Simulation summary

compound & symmetry & functional & remark & ω$_{max}$(Γ) [cm-1] \\
\hline
tantalum aluminum boride Ta$_{2}$AlB & P6$_{3}$/mmc, hexagonal & PET-OMat-S (machine-learned potential) & without LO-TO splitting & 683 \\
lithium bismuth selenide Li$_{3}$BiSe$_{4}$ & Cmmm, orthorhombic & HSEsol & without LO-TO splitting & 323 \\